crystal  space group  system  theory  remark  result
Mn3Rh2Se8  C2/m  -  r2SCAN+rVV10  not the ground state  DOS within ~0.4 eV of EF 0.253 states/eV per atom; spin polarisation near the Fermi level 55.65 %; highest spin moment of any atom 4.459 μ_B
HfCuAl5  P4/mmm  point defect B_i^{×}, 28-atom cell, from the pure elements  PET-OMAD-S (machine-learned potential)  -  defect formation enthalpy ΔHf 1.01 eV